Na$_2$Co(H$_2$P$_2$O$_7$)$_2$·4H$_2$O (No. 11) / r²SCAN+U+rVV10 / volume 10 Å³ per atom
CaRhAl$_5$ (No. 123) / r²SCAN / volume 18 Å³ per atom
Cs3Ba2UTe6 (C2/m) / r²SCAN+rVV10 / volume 45 Å³ per atom
Ba$_2$Cu$_2$SbO$_6$ (No. 12) / r²SCAN / volume 15 Å³ per atom
Sb$_3$As$_2$ (No. 166) / r²SCAN+rVV10 / volume 25 Å³ per atom
Mg5Pt4In (P4/mmm) / r²SCAN / volume 17 Å³ per atom
Cs$_4$(HSeO$_4$)(HSO$_4$)$_3$ (No. 1) / r²SCAN / volume 17 Å³ per atom
Sr$_5$Zn$_3$ (No. 140) / r²SCAN / volume 36 Å³ per atom